{"compound": "half-monolayer (2×1) phase of O in triply coordinated sites on Mo(110)", "system": "C atom (in C9H17HfN2; bonded to 3 H and N; one of 4 alike) of reacted HfCp(NMe2)3 (split into C9H17HfN2 (on Mo and O) and C2H6N (on Mo)), coverage 0.89 × 10¹⁴ cm⁻²", "method": "r2SCAN on r2SCAN+rVV10 geometries", "remark": "other products may be lower", "Q_Bader of C (ground state) [e]": 0.29, "atoms-in-molecules (AIM) charge on C with the core vacancy present and its charge counted [e]": -0.81, "screening electrons gained by the adsorbate with the core hole (Bader count, which overstates charge transfer)": 0.47, "peak-to-peak variation of the initial-state carbon 1s shift among like atoms [eV]": 0.25}
{"compound": "dehydrated amorphous SiO2 surface exposing strained silicon atoms and bearing 1.4 free OH groups per square nanometer", "system": "C atom (bonded to 2 H and 2 C; one of 2 alike) of intact adsorbed trimethyl(pyrrolidino)silane, coverage 0.69 × 10¹⁴ cm⁻²", "method": "r2SCAN on r2SCAN+rVV10 geometries", "remark": "one small patch, and a learned potential made the glass; the surface is metastable, as it has a lower form", "Q_Bader of C (ground state) [e]": 0.03, "atoms-in-molecules (AIM) charge on C with the core vacancy present and its charge counted [e]": -1.08, "screening electrons gained by the adsorbate with the core hole (Bader count, which overstates charge transfer)": 0.07, "peak-to-peak variation of the initial-state carbon 1s shift among like atoms [eV]": 0.27}
{"compound": "bare, unpassivated (0001) surface of the α polymorph of Al2O3", "system": "C atom (bonded to 3 H and N; one of 3 alike) of intact adsorbed NMe3, coverage 0.73 × 10¹⁴ cm⁻²", "method": "r2SCAN on r2SCAN+rVV10 geometries", "Q_Bader of C (ground state) [e]": 0.27, "atoms-in-molecules (AIM) charge on C with the core vacancy present and its charge counted [e]": -0.81, "screening electrons gained by the adsorbate with the core hole (Bader count, which overstates charge transfer)": 0.08}
{"compound": "bixbyite (Ia-3) Y2O3 with a hydroxylated (111) face carrying bridging OH at an areal density of 3.1 nm⁻²", "system": "C atom (in C6H6N; bonded to H and 2 C; C-C 1.39 to 1.40 Å) of the adsorbed product of the step OH* + aniline → NHPh* + H2O, coverage 0.52 × 10¹⁴ cm⁻²", "method": "r2SCAN on r2SCAN+rVV10 geometries", "remark": "the product may have lower forms", "Q_Bader of C (ground state) [e]": -0.07, "atoms-in-molecules (AIM) charge on C with the core vacancy present and its charge counted [e]": -1.28, "screening electrons gained by the adsorbate with the core hole (Bader count, which overstates charge transfer)": 0.17}
{"compound": "adsorbate-free Ru(0001)", "system": "C atom (bonded to 2 H, C and Al) of intact adsorbed AlEt3, coverage 0.99 × 10¹⁴ cm⁻²", "method": "r2SCAN on r2SCAN+rVV10 geometries", "remark": "partly dissociated, with a bond stretched by over 18%", "Q_Bader of C (ground state) [e]": -0.60, "atoms-in-molecules (AIM) charge on C with the core vacancy present and its charge counted [e]": -1.28, "screening electrons gained by the adsorbate with the core hole (Bader count, which overstates charge transfer)": 0.58}
{"compound": "clean (-111)-oriented monoclinic HfO2 surface", "system": "C atom (bonded to 2 H and 2 C; one of 2 alike) of intact adsorbed Ru(EtCp)2, coverage 0.76 × 10¹⁴ cm⁻²", "method": "r2SCAN on r2SCAN+rVV10 geometries", "Q_Bader of C (ground state) [e]": 0.09, "atoms-in-molecules (AIM) charge on C with the core vacancy present and its charge counted [e]": -1.07, "screening electrons gained by the adsorbate with the core hole (Bader count, which overstates charge transfer)": 0.08, "peak-to-peak variation of the initial-state carbon 1s shift among like atoms [eV]": 0.24}
{"compound": "cubic AlRu", "space_group": "#221", "system": "interstitial carbon diffusion, at the top of the highest barrier on the 3D diffusion pathway, 2 Ru and 2 Al neighboring C", "method": "DFT-r2SCAN", "net Bader charge of carbon [e]": -1.39, "Bader atomic volume of carbon [Å^3]": 10.4}
{"compound": "CoSi2(111) (bare, Si-Co-Si termination)", "system": "C atom (bonded to 3 H and N; one of 2 alike) of intact adsorbed HNMe2, coverage 0.91 × 10¹⁴ cm⁻²", "method": "r2SCAN on r2SCAN+rVV10 geometries", "Q_Bader of C (ground state) [e]": 0.23, "atoms-in-molecules (AIM) charge on C with the core vacancy present and its charge counted [e]": -0.81, "screening electrons gained by the adsorbate with the core hole (Bader count, which overstates charge transfer)": 0.33}
{"compound": "bare Pnma-NiSi(010) (shortest cell edge along b)", "system": "C atom (in C3H5O; bonded to O and C, and to Si and Ni of the surface) of reacted EtCOOH (split into C3H5O (on Ni and Si) and OH (on Si)), coverage 0.89 × 10¹⁴ cm⁻²", "method": "r2SCAN on r2SCAN+rVV10 geometries", "remark": "the thin slab distorts; the surface is metastable, as it has a lower form; other products may be lower", "Q_Bader of C (ground state) [e]": -0.26, "atoms-in-molecules (AIM) charge on C with the core vacancy present and its charge counted [e]": -0.85, "screening electrons gained by the adsorbate with the core hole (Bader count, which overstates charge transfer)": 0.92}
{"compound": "Ir(111), with a quarter layer of O in fcc hollows (2×2)", "system": "C atom (bonded to 3 H and C; 3.7 Å above the adsorbate-free surface's top heavy atom) of intact adsorbed Ru(EtCp)2, coverage 0.98 per nm²", "method": "r2SCAN on r2SCAN+rVV10 geometries", "remark": "partly dissociated, with a bond stretched by over 18%; the hole is probably overscreened in this small cell", "atoms-in-molecules (AIM) charge on C with the core vacancy present and its charge counted [e]": -1.10, "screening electrons gained by the adsorbate with the core hole (Bader count, which overstates charge transfer)": 0.43}
{"compound": "β-N4Si3", "system": "carbon on the silicon site, charge -2, atom: C with 3 N at 1.51 to 1.53 Å and 1 Si at 1.94 Å, part of the defect", "method": "DFT-r2SCAN", "QTAIM atomic charge of C in the ground state [e]": 0.45}
{"compound": "adsorbate-free cubic-phase TaN(100) with structural distortion", "system": "C atom (bonded to 3 H and N; one of 6 alike) of intact adsorbed HfCp(NMe2)3, coverage 0.65 × 10¹⁴ cm⁻²", "method": "r2SCAN on r2SCAN+rVV10 geometries", "remark": "the thin slab distorts; the surface is metastable, as it has a lower form; a bond of the surface opens", "Q_Bader of C (ground state) [e]": 0.32, "atoms-in-molecules (AIM) charge on C with the core vacancy present and its charge counted [e]": -0.81, "screening electrons gained by the adsorbate with the core hole (Bader count, which overstates charge transfer)": 0.52, "peak-to-peak variation of the initial-state carbon 1s shift among like atoms [eV]": 0.43}
{"compound": "bare monoclinic ZrO2(-111)", "system": "C atom (bonded to 2 H, O and C) of intact adsorbed EtOH, coverage 0.75 per nm²", "method": "r2SCAN on r2SCAN+rVV10 geometries", "Q_Bader of C (ground state) [e]": 0.51, "atoms-in-molecules (AIM) charge on C with the core vacancy present and its charge counted [e]": -0.57, "screening electrons gained by the adsorbate with the core hole (Bader count, which overstates charge transfer)": 0.15}
{"compound": "unpassivated silicon (100) in the p(2×2) tilted-dimer structure", "system": "C atom (bonded to 2 O and C, and to Si of the surface) of intact adsorbed EtCOOH, coverage 0.85 × 10¹⁴ cm⁻²", "method": "r2SCAN on r2SCAN+rVV10 geometries", "Q_Bader of C (ground state) [e]": 0.54, "atoms-in-molecules (AIM) charge on C with the core vacancy present and its charge counted [e]": -0.25, "screening electrons gained by the adsorbate with the core hole (Bader count, which overstates charge transfer)": 0.47}
{"compound": "adsorbate-free Cu(111)", "system": "C atom (bonded to 3 H and O) of intact adsorbed SiMe3(OMe), coverage 1.14 × 10¹⁴ cm⁻²", "method": "r2SCAN on r2SCAN+rVV10 geometries", "Q_Bader of C (ground state) [e]": 0.48, "atoms-in-molecules (AIM) charge on C with the core vacancy present and its charge counted [e]": -0.62, "screening electrons gained by the adsorbate with the core hole (Bader count, which overstates charge transfer)": 0.34}
{"compound": "pristine TiN(100)", "system": "C atom (bonded to 3 H and Si; one of 3 alike) of intact adsorbed SiMe3Cl, coverage 0.86 × 10¹⁴ cm⁻²", "method": "r2SCAN on r2SCAN+rVV10 geometries", "remark": "at best metastable, as a reacted form is lower; the hole is probably overscreened in this small cell", "atoms-in-molecules (AIM) charge on C with the core vacancy present and its charge counted [e]": -1.51, "screening electrons gained by the adsorbate with the core hole (Bader count, which overstates charge transfer)": 0.55}
{"compound": "cubic Pt", "space_group": "#225", "system": "interstitial carbon at an intrinsic stacking fault on the (111) plane", "method": "DFT-r2SCAN", "Q_Bader(C), lowest-energy fault site [e]": -0.25, "dNN(C), lowest-energy fault site [angstrom]": 1.916, "net atomic charge of C from Bader analysis, far from the fault [e]": -0.25, "dNN(C) far from the fault [angstrom]": 1.913, "relaxation volume far from the fault [Å^3]": 11.1}
{"compound": "gaseous isopropoxodimethylaluminium (AlMe2(OiPr))", "system": "C atom (bonded to H, O and 2 C), isolated molecule", "method": "r2SCAN on r2SCAN+rVV10 geometries", "Q_Bader of C (ground state) [e]": 0.58, "atoms-in-molecules (AIM) charge on C with the core vacancy present and its charge counted [e]": -0.53}
{"compound": "pristine am-InGaZnO4 surface", "system": "C atom (in C4H10In; bonded to 2 H, C and In; one of 2 alike) of reacted InEt3 (split into C4H10In (on O) and C2H5 (on In)), coverage 0.86 × 10¹⁴ cm⁻²", "method": "r2SCAN on r2SCAN+rVV10 geometries", "remark": "one small patch, and a learned potential made the glass; other products may be lower", "Q_Bader of C (ground state) [e]": -0.33, "atoms-in-molecules (AIM) charge on C with the core vacancy present and its charge counted [e]": -1.17, "screening electrons gained by the adsorbate with the core hole (Bader count, which overstates charge transfer)": 0.16, "peak-to-peak variation of the initial-state carbon 1s shift among like atoms [eV]": 0.14}
{"compound": "adsorbate-free Rh(111)", "system": "C atom (in CH3; bonded to 3 H, and to 3 Rh of the surface) of reacted ZnMe2 (split into CH3Zn (on Rh) and CH3 (on Rh)), coverage 1.01 × 10¹⁴ cm⁻²", "method": "r2SCAN on r2SCAN+rVV10 geometries", "remark": "other products may be lower", "Q_Bader of C (ground state) [e]": -0.36, "atoms-in-molecules (AIM) charge on C with the core vacancy present and its charge counted [e]": -1.16, "screening electrons gained by the adsorbate with the core hole (Bader count, which overstates charge transfer)": 0.74}
{"compound": "pristine AlN(10-10)", "system": "C atom (in C4H12NSi; bonded to 3 H and Si; one of 2 alike) of reacted SiMe3(NMe2) (split into C4H12NSi (on Al and N) and CH3 (on Al)), coverage 1.08 × 10¹⁴ cm⁻²", "method": "r2SCAN on r2SCAN+rVV10 geometries", "remark": "other products may be lower", "Q_Bader of C (ground state) [e]": -0.77, "atoms-in-molecules (AIM) charge on C with the core vacancy present and its charge counted [e]": -1.44, "screening electrons gained by the adsorbate with the core hole (Bader count, which overstates charge transfer)": 0.15}
{"compound": "gaseous (tert-butyl)arsine (AsH2(tBu))", "system": "C atom (bonded to 3 H and C; one of 3 alike), free molecule", "method": "r2SCAN on r2SCAN+rVV10 geometries", "Q_Bader of C (ground state) [e]": -0.04, "atoms-in-molecules (AIM) charge on C with the core vacancy present and its charge counted [e]": -1.13, "peak-to-peak variation of the initial-state carbon 1s shift among like atoms [eV]": 0.07}
{"compound": "gaseous (dimethylamino)silane (SiH3(NMe2))", "system": "C atom (bonded to 3 H and N; one of 2 alike), free molecule", "method": "r2SCAN on r2SCAN+rVV10 geometries", "Q_Bader of C (ground state) [e]": 0.37, "atoms-in-molecules (AIM) charge on C with the core vacancy present and its charge counted [e]": -0.75}
{"compound": "pristine NiAl(110)", "system": "C atom (bonded to H and 2 C, and to Ni of the surface) of intact adsorbed MgCp2, coverage 1.08 × 10¹⁴ cm⁻²", "method": "r2SCAN on r2SCAN+rVV10 geometries", "remark": "partly dissociated, with a bond stretched by over 18%", "Q_Bader of C (ground state) [e]": -0.13, "atoms-in-molecules (AIM) charge on C with the core vacancy present and its charge counted [e]": -1.23, "screening electrons gained by the adsorbate with the core hole (Bader count, which overstates charge transfer)": 0.64}
{"compound": "fluorinated wurtzite ZnO(10-10), with 11.9 F per nm²", "system": "C atom (in CHO2; bonded to H and 2 O) of reacted HCOOH (split into CHO2 (on Zn) and H (on O)), coverage 0.75 per nm²", "method": "r2SCAN on r2SCAN+rVV10 geometries", "remark": "the surface is metastable, as it has a lower form; other products may be lower", "Q_Bader of C (ground state) [e]": 1.65}